We ran r2SCAN meta-GGA on BaSr2Ca2F10 (R-3m) and found that its V/N is 15.8 A^3/atom.

We ran r2SCAN meta-GGA on orthorhombic Zr6O2N (Pnnm) (face: (1 0 0)) and found that its surface energy γ of the (100) face with its energetically favored termination is 1.71 J/m2.

When YMg2Au3 (P-3m1) is calculated with r2SCAN meta-GGA, the enthalpy of formation is -0.73 eV atom⁻¹.

We ran an independent-particle absorption spectrum (r²SCAN, shifted to G0W0's gap) on zircon-type tantalum borate (gap: G0W0, wavelength: 589, thickness: 500) and found that its calculated energy of the absorption threshold above the fundamental gap is 0.17 eV, its refractive index at 589 nm is 2.10 and its birefringence (λ = 589 nm) is 0.063.

We ran r2SCAN meta-GGA on tetragonal CaZrSb (I4/mmm) and found that its V/N is 26.9 A^3/atom.

We ran r2SCAN meta-GGA on trigonal RaSrV4N8 (P-31m) and found that its magnetic moment per atom is 0.00 μB per atom.

When TiWNi6 (P4/mmm) is calculated with r2SCAN meta-GGA, the elastic shear modulus is 81 GPa and the Young's modulus of elasticity is 217 GPa.

When the (10-10) surface of ThRhAl (P-62m) is calculated with r2SCAN meta-GGA, the specific surface energy is 1.54 J/m2.

When the (331) surface of Pd2AgBi (Fm-3m) is calculated with r2SCAN meta-GGA, the work function Φ is 4.38 eV.

When orthorhombic Y2Ag7 (Cmcm) is calculated with r2SCAN meta-GGA, the crystallographic density D_x is 8.62 g/cm^3, the signed distance to the hull of all other phases (positive above) is 27 meV per atom, the cohesive energy is 3.36 eV atom⁻¹ and the electronic density of states at the Fermi level N(E_F) is 0.65 per eV per atom.

We ran r2SCAN meta-GGA on tetragonal MgGa2SnN4 (I-42m) and found that its magnetic moment per atom is 0.00 μB per atom.

When thortveitite-type zinc pyrovanadate (13-1) is calculated with r2SCAN meta-GGA (remark: perhaps lowered by a distortion), the specific surface energy is 0.64 J/m2.